DFT results

K$_3$Ir$_9$In$_3$Sn$_8$ [R32] was studied in r2SCAN, where its net magnetization equals 0.0 μB per atom.
Within r2SCAN, the C14 MgCo$_2$(11$\bar{2}$0) surface [P6$_3$/mmc] is found to have a specific surface energy of 1.7 J/m^2.
BeAl$_{15}$Hf$_7$AsO$_{40}$ [P1] was studied in r2SCAN0, where its volume per atom equals 11 Å^3/atom.
alpha-Ga2O3 [R-3c] was studied in HSE06, where its computed smallest valence-to-conduction band separation at the same k-point equals 4.87 eV. Measurements on it find a smallest direct gap of 5.3 eV (α (corundum)).
Within r2SCAN, Sr3TaO6 [P21/c] is found to have a ρ$_{calc}$ of 5.88 g/cc, an energy relative to the most stable decomposition products of 83 meV per atom, an E$_{coh}$ per atom of 6.03 eV per atom and a density of states at the Fermi energy of 0.35 per eV per atom.
Within r2SCAN, the Zr$_3$In(221) surface [Pm$\bar{3}$n] is found to have a specific surface energy of 1.8 J/m^2.
Within r2SCAN+rVV10, InMo$_3$Re$_3$Te$_6$Se$_2$ [R3] is found to have a volume per atom of 24 Å^3/atom.
Within r2SCAN, TaFeAl [Cmcm] is found to have a net transport spin polarization along the majority-spin direction of 0.00 %, a minimum plasma frequency over all directions of 1.51 eV, a highest Drude plasma frequency along any direction of 1.83 eV, a ρλ of 31.5 10⁻¹⁶ Ω m², a best-axis ρλ product of 27.2 10⁻¹⁶ Ω m² and a resistivity–mean free path product along the least favorable axis of 34.7 10⁻¹⁶ Ω m².
Within r2SCAN, Cd3Sc2Ge3O12 [Ia-3d] is found to have a modulus of rigidity of 54 GPa and a Young's modulus (Y) of 144 GPa.
Within r2SCAN, Bi$_2$Zn$_{13}$SnO$_8$F$_{24}$ [P2/m] is found to have an ε$_{elec}$ from r2SCAN of 3.88.
Bi$_{25}$GaO$_{40}$ [P23] (ISPIN = 1) was studied in r2SCAN, where its volume per atom equals 16 Å^3/atom.
BaLa$_2$Se$_4$ [I$\bar{4}$2d] was studied in HSE06, where its computed smallest valence-to-conduction band separation at the same k-point equals 2.60 eV and its computed band gap with SOC equals 2.43 eV.
Mg$_7$Zn$_3$Ni$_5$O$_{15}$ [P1] was studied in r2SCANh, where its volume per atom equals 9 Å^3/atom.
Within RPBE, the HfTi$_3$C$_3$N(01$\bar{1}$8) surface [R3m] (remark: on the second side of (01−18), N next to Hf, H to C and Hf) is found to have a DFT-RPBE NH$_3$ dissociation barrier starting from the gas-phase molecule of 0.17 eV, an activation barrier E$_a$ for NH$_3$(ads) dissociation calculated with the RPBE functional of 0.83 eV and a RPBE transition-state energy for NH$_3$ dissociation of 0.17 eV.
Within r2SCAN, BaNbSiN [P4/nmm] is found to have a net magnetization of 0.0 μB per atom.
V$_\text{Ni}^{0}$ in W$_3$Ni$_4$Pt$_2$ [Cmcm] (Ni-rich conditions) was studied in r2SCAN, where its formation enthalpy equals 1.9 eV.
Within r2SCAN, LaAlO$_3$ [Imma] is found to have an enthalpy of formation of -3.6 eV per atom. Measurements on LaAlO3 (perovskite, R-3c) find a formation enthalpy of -1801.6 kJ/mol (298 K).
Within PBEsol, IrB [Cmcm] is found to have an enthalpy of formation of -0.2 eV per atom.
Within r2SCAN, the (100) surface of LiSc3O4 [I4/mmm] is found to have an E$_{vac}$ − E$_F$ of 2.5 eV.
TiTa$_2$ON$_4$ [Cmcm] was studied in HSE06, where its computed smallest valence-to-conduction band separation at the same k-point equals 2.70 eV, its computed band gap with SOC equals 2.64 eV, its ρ$_{calc}$ equals 8.08 g/cc and its energy relative to the most stable decomposition products equals 66 meV per atom.
Ta$_4$C$_3$Sb$_2$ [P$\bar{3}$m1] was studied in a learned potential, on slabs that it relaxed and DFT didn't, where its ⟨γ⟩_Wulff (MLIP-relaxed slabs, not DFT-relaxed) equals 0.52 J/m^2, its percentage area of the dominant form in the equilibrium habit, from slabs optimised with a machine-learned interatomic potential and not DFT equals 80 %, its equilibrium crystal shape (ECS) flatness (slabs relaxed by ML potential, not DFT) equals 7.52, its Wulff shape elongation (MLIP-relaxed slabs, no DFT relaxation) equals 1 and its sphericity of the equilibrium crystal shape from slabs relaxed with a machine-learning potential rather than DFT equals 0.50.
Within r2SCAN, Hf$_2$VCrSi$_2$ [P$\bar{4}$m2] is found to have a ρ$_{calc}$ of 8.99 g/cc, an energy relative to the most stable decomposition products of 13 meV per atom, an E$_{coh}$ per atom of 5.71 eV per atom and a density of states at the Fermi energy of 0.48 per eV per atom.
Ag [Im-3m] was studied in r2SCAN+rVV10, where its enthalpy of formation equals 0.0 eV per atom.
the Hf$_{12}$O$_{23}$(221) surface [C2] was studied in r2SCAN, where its specific surface energy equals 1.3 J/m^2.